At the DFT-r2SCAN level, Na₂Li₂PtO₄ (C2/m, No. 12) shows an average electron effective mass of 1.10 mₑ. According to r²SCAN+U+rVV10, Rb₂AgCuCl₆ (I4/mmm, No. 139) has an average Bader volume of Rb of 26.9 Å3, an average Bader volume of Ag of 15.9 Å3, an average Bader volume of Cu of 10.4 Å3 and an average Bader volume of Cl of 27.6 Å3. According to DFT-HSE06, Y₂HfS₅ (Cmcm, No. 63) has a calculated band-gap energy of 2.72 eV. At the DFT-r2SCAN level, Ti3FeCo2 (P4/mmm) shows a net magnetization of 0.30 μB per atom.